Computed values

formula, case, method, remark, E_rxn to fully separated products [eV], reaction energy to infinitely separated products (best site among those sampled) [eV], "E_rxn, adsorbed final state, no desorption [eV]", desorption energy of the gas-phase product [eV]
hydroxylated wurtzite ZnO(0001) (5.6 bridging OH nm⁻²), "reaction O-ZnEt* → O-ZnH* + CH2=CH2 (β-hydride elimination; following O-H* + ZnEt2 → O-ZnEt* + C2H6; the grafted Zn is bonded to one O and one OH of the surface), in-plane supercell area 1.08 nm²", HSE06-D3(BJ)//r2SCAN+rVV10, not checked against measurements; the polar slab has an unscreened field, 1.55, 1.35, 1.17, 0.38